With PBE, we obtain for the (11-20) facet of rhombohedral Al4C3 (R-3m, no. 166) (6.7 Å thick film) an ionization energy of 4.73 eV.
With r²SCAN, we obtain for the (11-20) facet of CuPt-ordered Ga2PAs (8.0 Å thick film) an ionization energy of 5.44 eV.